Calculated properties

AlGaN2(000-1) with a Fe overlayer was studied in r2SCAN with HSE06 band edges (remark: this method failed its lab check), where its φBn equals 1.96 eV and its φBp equals 2.23 eV.

CdZnTe2(001) with a Zn overlayer was studied in r2SCAN with HSE06 band edges (remark: this method failed a lab check: a barrier's change between two contacts on one III–V crystal; this method failed a lab check: a barrier's change between two nitrides or other such compounds on Si or Ge), where its φBn equals 0.41 eV and its φBp equals 1.07 eV.

TiSi2 on Si(001), with segregated O was studied in r2SCAN with HSE06 band edges (remark: this method failed its lab check), where its φBn equals 0.43 eV and its φBp equals 0.69 eV.

cubic BaMoO3(110)/cubic CdTe(110) was studied in r2SCAN+rVV10 with HSE06 band edges (remark: this method failed a lab check: a barrier's change between two metals on one substrate), where its φBn equals -0.24 eV and its φBp equals 1.53 eV.